DFT results

With HSE06, we obtain for the vacancy–N complex (V_Ga–N_O) in monoclinic Ga2O3 (Ga site with 4 O neighbours at a mean 1.84 Å and O site with 3 Ga neighbours at a mean 1.87 Å, magnetic moment 1 μ_B at q = +1 and 2 μ_B at q = 0, metastable configuration at q = +1) (remark: it has rearranged away from the named sites; the same atoms are lower as another defect; one charge is never the lowest (negative U); such values missed their lab check) a reorganization energy in charge state +1, from the optimized geometry of charge state 0 of 2.28 eV. Calculations on the Si–Au complex (Si_i–Au_Si) in Si (spin-polarized, total moment 1 μB at charge state 0 and 0 μB at charge state -1, not the lowest-energy structure but a metastable one at charge state 0) with r²SCAN (remark: it has rearranged away from the named sites; one charge is never the lowest (negative U); from an extrapolated curve; such values missed their lab check) yield a reorganization energy in charge state 0, from the optimized geometry of charge state -1 of 0.27 eV. With HISS, we obtain for a substitutional N impurity at the O site in zircon-type HfSiO4 (spin-polarized, total moment 0 μB at charge state +5 and 1 μB at charge state +4, not the lowest-energy structure but a metastable one at charge state +4) (remark: it has rearranged away from the named sites; the same atoms are lower as another defect; an unsure charge correction; such values missed their lab check) a reorganization energy in charge state +5, from the optimized geometry of charge state +4 of 3.90 eV and a reorganization energy in charge state +4, from the optimized geometry of charge state +5 of 0.64 eV. Calculations on a substitutional C impurity at the O site in sapphire (Al2O3) (total magnetization (μB): 2 for q = 0, 1 for q = -1) with HSE06 (remark: such values missed their lab check) yield a reorganization energy in charge state 0, from the optimized geometry of charge state -1 of 1.41 eV, a HR factor, q = 0, starting at the q = -1 geometry of 20, an effective phonon energy ħΩ in charge state 0, along the 0/-1 configuration coordinate of 62 meV, a reorganization energy in charge state -1, from the optimized geometry of charge state 0 of 1.45 eV, a HR factor, q = -1, starting at the q = 0 geometry of 20 and an effective phonon energy ħΩ in charge state -1, along the 0/-1 configuration coordinate of 64 meV. Calculations on a substitutional Ni impurity at the B site in cubic BN (total magnetization (μB): 2 for q = -1, 1 for q = -2) with r²SCAN (remark: such values missed their lab check) yield a reorganization energy in charge state -1, from the optimized geometry of charge state -2 of 0.44 eV, a HR factor, q = -1, starting at the q = -2 geometry of 5.1, an effective phonon energy ħΩ in charge state -1, along the -1/-2 configuration coordinate of 70 meV, a reorganization energy in charge state -2, from the optimized geometry of charge state -1 of 0.42 eV, a HR factor, q = -2, starting at the q = -1 geometry of 4.9 and an effective phonon energy ħΩ in charge state -2, along the -1/-2 configuration coordinate of 67 meV. With DD-r2SCAN, we obtain for the Sn–S complex (Sn_Ga–S_N) in GaN (spin-polarized, total moment 0 μB at charge state +2 and 1 μB at charge state +1, not the lowest-energy structure but a metastable one at charge state +2) (remark: the pair isn't bound at some charges; such values missed their lab check) a reorganization energy in charge state +2, from the optimized geometry of charge state +1 of 0.93 eV, a HR factor, q = +2, starting at the q = +1 geometry of 33, an effective phonon energy ħΩ in charge state +2, along the +2/+1 configuration coordinate of 25 meV, an effective phonon energy ħΩ in charge state +1, along the +2/+1 configuration coordinate of 26 meV and an emission linewidth at 0 K for hole capture by the +1 charge state of 0.42 eV. With DD-r2SCAN, we obtain for Sn on Si's site next to a vacancy of Si in α-quartz SiO2 (space group P3221) (net spin 1 μB at charge -1 and 0 μB at charge -2, in a metastable form at charge -2) (remark: the same atoms are lower as another defect; it has rearranged away from the named sites; such values missed their lab check) a reorganization energy in charge state -1, from the optimized geometry of charge state -2 of 1.97 eV and a reorganization energy in charge state -2, from the optimized geometry of charge state -1 of 1.76 eV. Calculations on the vacancy–Mg complex (V_In–Mg_Zn) in InGaZnO4 (space group P2/m) (ordered-cation cell, In site, coordination number 6 (O), d_avg = 2.19 Å, M = 1 μB (q = 0), M = 2 μB (q = -1), metastable at q = 0) with HISS (remark: the same atoms are lower as another defect; may be a broken-symmetry spin state; the pair isn't bound at some charges; from an extrapolated curve; such values missed their lab check) yield a reorganization energy in charge state 0, from the optimized geometry of charge state -1 of 0.97 eV and a HR factor, q = 0, starting at the q = -1 geometry of 38. Calculations on the H–vacancy complex (H_i–V_O) in monoclinic HfO2 (at the O site with 3 Hf neighbors (average distance 2.08 Å), spin moment 0 μB in the +3 charge state and 1 μB in the +2 charge state) with r²SCAN (remark: one charge is never the lowest (negative U); the pair isn't bound at some charges; such values missed their lab check) yield a reorganization energy in charge state +3, from the optimized geometry of charge state +2 of 1.20 eV, a HR factor, q = +3, starting at the q = +2 geometry of 41, an effective phonon energy ħΩ in charge state +3, along the +3/+2 configuration coordinate of 24 meV, a reorganization energy in charge state +2, from the optimized geometry of charge state +3 of 1.18 eV, a HR factor, q = +2, starting at the q = +3 geometry of 40 and an effective phonon energy ħΩ in charge state +2, along the +3/+2 configuration coordinate of 25 meV. Calculations on a substitutional Tc impurity at the Ti site in rutile TiO2 (space group P4_2/mnm) (total magnetization (μB): 3 for q = -2, 4 for q = -3) with HISS (remark: a lower electronic state was found; depends on the cell's size; such values missed their lab check) yield a reorganization energy in charge state -2, from the optimized geometry of charge state -3 of 1.11 eV, a HR factor, q = -2, starting at the q = -3 geometry of 15, an effective phonon energy ħΩ in charge state -2, along the -2/-3 configuration coordinate of 68 meV, a reorganization energy in charge state -3, from the optimized geometry of charge state -2 of 0.94 eV, a HR factor, q = -3, starting at the q = -2 geometry of 13 and an effective phonon energy ħΩ in charge state -3, along the -2/-3 configuration coordinate of 63 meV. With r²SCAN, we obtain for a substitutional Sb impurity at the Y site in cubic Y2O3 (at the Y site with 6 O neighbors (average distance 2.28 Å), spin moment 0 μB in the 0 charge state and 1 μB in the -1 charge state, with the 0 charge state in a metastable structure) (remark: one charge is never the lowest (negative U); such values missed their lab check) a reorganization energy in charge state 0, from the optimized geometry of charge state -1 of 1.77 eV. Calculations on a substitutional Zr impurity at the Ga site in GaAs (total magnetization (μB): 0 for q = +1, 1 for q = 0) with r²SCAN (remark: such values missed their lab check) yield a reorganization energy in charge state +1, from the optimized geometry of charge state 0 of 0.08 eV, a HR factor, q = +1, starting at the q = 0 geometry of 3.9, an effective phonon energy ħΩ in charge state +1, along the +1/0 configuration coordinate of 18 meV, a reorganization energy in charge state 0, from the optimized geometry of charge state +1 of 0.08 eV, a HR factor, q = 0, starting at the q = +1 geometry of 3.8 and an effective phonon energy ħΩ in charge state 0, along the +1/0 configuration coordinate of 18 meV. With DD-r2SCAN, we obtain for the vacancy–C complex (V_N–C_Si) in β-Si3N4 (space group P6_3/m) (at the N site with 3 Si neighbors (average distance 1.73 Å), spin moment 0 μB in the +3 charge state and 1 μB in the +2 charge state) (remark: one charge is never the lowest (negative U); such values missed their lab check) a reorganization energy in charge state +3, from the optimized geometry of charge state +2 of 2.01 eV, a HR factor, q = +3, starting at the q = +2 geometry of 63, an effective phonon energy ħΩ in charge state +3, along the +3/+2 configuration coordinate of 30 meV, a reorganization energy in charge state +2, from the optimized geometry of charge state +3 of 1.96 eV, a HR factor, q = +2, starting at the q = +3 geometry of 48 and an effective phonon energy ħΩ in charge state +2, along the +3/+2 configuration coordinate of 38 meV. With r²SCAN, we obtain for a Hf-site vacancy in HfZrO4 (space group Pc) (total magnetization (μB): 0 for q = 0, 1 for q = -1) (remark: the same atoms are lower as another defect; a lower electronic state was found; such values missed their lab check) a reorganization energy in charge state 0, from the optimized geometry of charge state -1 of 1.40 eV and a reorganization energy in charge state -1, from the optimized geometry of charge state 0 of 3.69 eV. With HISS, we obtain for In on Ge's site next to In on Ge's site in diamond-cubic Ge (space group Fd-3m) (net spin 1 μB at charge -1 and 0 μB at charge -2) (remark: the pair isn't bound at some charges; such values missed their lab check) a reorganization energy in charge state -1, from the optimized geometry of charge state -2 of 0.17 eV, a HR factor, q = -1, starting at the q = -2 geometry of 11, an effective phonon energy ħΩ in charge state -1, along the -1/-2 configuration coordinate of 16 meV, a reorganization energy in charge state -2, from the optimized geometry of charge state -1 of 0.18 eV, a HR factor, q = -2, starting at the q = -1 geometry of 10 and an effective phonon energy ħΩ in charge state -2, along the -1/-2 configuration coordinate of 18 meV. With HSE06, we obtain for a substitutional Re impurity at the Zn site in ZnO (total magnetization (μB): 1 for q = +4, 2 for q = +3) (remark: an unsure charge correction; such values missed their lab check) a reorganization energy in charge state +4, from the optimized geometry of charge state +3 of 0.94 eV, a HR factor, q = +4, starting at the q = +3 geometry of 31, an effective phonon energy ħΩ in charge state +4, along the +4/+3 configuration coordinate of 26 meV, a reorganization energy in charge state +3, from the optimized geometry of charge state +4 of 1.04 eV, a HR factor, q = +3, starting at the q = +4 geometry of 33 and an effective phonon energy ħΩ in charge state +3, along the +4/+3 configuration coordinate of 28 meV.